Crystal & Symmetry & Method & Remark & Formation energy [eV per atom] & measured \\
\hline
hexagonal Ca5Ir3S12 & P-62m, No. 189 & PBEsol & - & -1.15 & - \\
rhombohedral Co2Ni3 & R-3m, No. 166 & r2SCAN+rVV10 & doubtful: it includes the strain energy of another functional's geometry & 0.00 & - \\
La2Au4Ag3 & Fmmm & r2SCAN+SOC & doubtful: it includes the strain energy of another functional's geometry & -0.54 & - \\
tetragonal Al4P2BiAs & I-4, No. 82 & PBEsol & - & -0.32 & - \\
orthorhombic InGa4Te7 & Pmn21, No. 31 & PBEsol & - & -0.21 & - \\
monoclinic ScSbSe2S & Pm, No. 6 & PET-OMat-S+D3(BJ) (machine-learned potential) & - & -1.04 & - \\
tetragonal In8Al & I4/mmm, No. 139 & r2SCAN+D4+SOC & doubtful: it includes the strain energy of another functional's geometry & 0.06 & - \\
MgSiPAs & Cc & PBEsol & - & -0.35 & - \\
rhombohedral ordered GaP0.2As0.6Sb0.2 & R3m, No. 160 & PBEsol & - & -0.26 & - \\
tetragonal TaNb2Si2 & P4/mbm, No. 127 & PBEsol & - & -0.70 & - \\
tetragonal Zr5Zn & P4/mmm, No. 123 & r2SCAN & - & -0.07 & - \\
orthorhombic CaTiO3 & Pnma & MACE-MPA-0 (machine-learned potential) & - & -3.30 & formation enthalpy = -1658.5 kJ/mol (perovskite, 298 K) \\
InSbNb2O8 & C2 & r2SCAN & - & -2.35 & - \\
trigonal InB3N4 & P3m1, No. 156 & HSE06 & doubtful & -0.26 & - \\
tetragonal cesium pentafluoroaluminate (Cs2AlF5) & P4/mmm, No. 123 & RPA@r2SCAN & - & -3.49 & - \\
trigonal Mg2Sc3Pd4 & P-3m1, No. 164 & r2SCAN & - & -0.73 & - \\
orthorhombic AgInTiS3 & Cmcm, No. 63 & mBEEF & doubtful: it includes the strain energy of another functional's geometry & -0.84 & - \\
A15 Mo3Ge & - & RPA@r2SCAN & - & -0.17 & formation enthalpy = -21 kJ/mol \\
monoclinic Zr2Ti4MoN7 & C2/m, No. 12 & PET-MAD-S 1.6 (machine-learned potential) & - & -1.71 & - \\
monoclinic Ga5AlP2As4 & Cm, No. 8 & PET-OMat-S (machine-learned potential) & - & -0.38 & - \\
hexagonal ZrMn6Ge6 & P6/mmm, No. 191 & r2SCAN & - & -0.29 & - \\
Ag3Pd2Sn & C2 & AM05 & doubtful: it includes the strain energy of another functional's geometry & -0.17 & - \\
rhombohedral RbYTl2I6 & R3, No. 146 & HSE06 & - & -1.35 & - \\
Mg8Ag6Sn & R-3 & MACE-MPA-0 (machine-learned potential) & - & -0.14 & - \\
orthorhombic CdHg2S3 & Imm2, No. 44 & MS-B86bl & doubtful: it includes the strain energy of another functional's geometry & -0.23 & - \\
orthorhombic Zr2TiIr2RhIn3 & Amm2, No. 38 & PET-MAD-S 1.6 (machine-learned potential) & - & -0.68 & - \\
monoclinic Na2AlScTeSe3 & C2/m, No. 12 & PBEsol & - & -1.15 & - \\
monoclinic Ti2Al5 & C2/m, No. 12 & r2SCAN & - & -0.22 & - \\
orthorhombic ordered Ba0.5Sr1.5Ir4CuSb3 & Fmm2, No. 42 & PBEsol & - & -0.39 & - \\
orthorhombic Nb3VMo2Si4 & Amm2, No. 38 & HSE06 & - & -0.60 & - \\
trigonal Pd3AgCuAu3In4 & P3m1, No. 156 & SevenNet-0 (machine-learned potential) & - & -0.24 & - \\
tetragonal LaAuCuGa2 & P4/nmm, No. 129 & PBEsol & - & -0.58 & - \\